First-principles data

Within r2SCAN+rVV10, AcN (space group P63mc) is found to have a V/N of 24.6 Å³/atom.
monoclinic Co-Pt compound Co3Pt7 (space group C2/m, No. 12) was studied in r2SCAN meta-GGA, where its V/N equals 14.2 Å³/atom.
The (001) surface plane of orthorhombic NiTi2O5 (nickel titanium oxide) (space group Cmcm, No. 63) was studied in r2SCAN meta-GGA, where its surface energy σ equals 0.97 J/m².
Within r2SCAN+U, orthorhombic Ni5GeO4(BO3)2 (space group Pnma, No. 62) is found to have a strongest IR peak wavenumber of 1270 1/cm, a band strength A of the most intense infrared absorption of 1698 km/mol per formula unit, a volume-normalised total infrared band strength of 75.65 km/mol per Å³, a ratio of strongest-line to total infrared intensity (I_max/I_tot) of 13 % and a highest Γ-point phonon frequency without LO–TO splitting of 1368 1/cm.